Simulation summary

When BiMn2O6Sc (R3, #146) (uniaxial strain ε = +1.2% along [0001]) is calculated with DFT-PBE (remark: doubtful: the gap is so narrow that the bands may be crossed or inverted), the calculated band gap Eg is 0.05 eV. We ran DFT-r2SCAN on Ge3Si5 (Cmm2, #35) (uniaxial strain ε = -0.8% along [010]) and found that its energy difference ΔE with respect to the unstrained lattice is 0.727 meV per atom and its uniaxial stress σ (positive in tension) is -1.332 GPa. We ran DFT-PBEsol on ZrGeO4 (Cmmm) (at 3 GPa) and found that its maximum first-shell bond length around zirconium is 2.101 angstrom and its ΔV/V is -1.333 %. When AuCu3Sn4 (C2/m, #12) (applied [010]–[100] shear of +1.5%) is calculated with DFT (LDA), the electronic density of states near the Fermi level (within about 0.2 eV) is 0.315 states/eV per atom.